When ThTe2 (thorium ditelluride) (space group P-3m1) is calculated with r²SCAN+U+rVV10, the interlayer slip barrier per unit area is 1.67 meV/Å² and the sliding energy barrier (higher value if there are two interlayer gaps) is 1.67 meV/Å².
When Fe2Pd2Pt (space group I4/mmm) is calculated with DFT-r2SCAN, the atomic volume is 14.0 Å³ per atom.
When Mo2Ti (space group P-3m1) is calculated with DFT-r2SCAN, the atomic volume is 15.7 Å³ per atom.
We ran DFT-r2SCAN on C4Sc4Zr (space group I4/m) and found that its shear modulus of elasticity is 77 GPa and its E-modulus is 192 GPa.
We ran r²SCAN+rVV10 on the (20-21) surface of NiAs-type PtBi (space group P63/mmc) and found that its electron work function is 4.49 eV.
We ran DFT-r2SCAN on RuIrZn6 (space group Fm-3m) and found that its net spin moment is 0.00 μB per atom.
We ran r²SCAN+U, scaled to measurement on Ca3Lu2Ge3O12 (space group Ia-3d) and found that its E_em(Mn²⁺) from r²SCAN+U is 2.07 eV.
When NiRu3Sb8 (space group P2/m) is calculated with DFT-r2SCAN, the atomic volume is 21.4 Å³ per atom.
When Mg2Se3Sr (space group P-3m1) is calculated with DD-RSH-CAM with spin-orbit coupling, the calculated minimum direct energy gap less the fundamental gap with the dielectric-dependent range-separated hybrid DD-RSH-CAM is 0.13 eV.
When O8Rb3W2 (space group C2/m) is calculated with DFT-r2SCAN (remark: the magnetic order is undecided), the maximum local magnetic moment is 0.43 Bohr magnetons and the volume magnetization μ_0M is 0.05 T.
When As4Be3Ga4Te4Zn (space group P222_1) is calculated with r²SCAN+rVV10, the ρ is 5.29 g/cc, the signed distance to the hull of all other phases (positive above) is 33 meV atom⁻¹ and the cohesive energy (E_coh) is 3.40 eV/atom.
We ran DFT-r2SCAN on AlAu2GaO4 (space group P-3m1) and found that its shear modulus of elasticity is 68 GPa and its E-modulus is 181 GPa.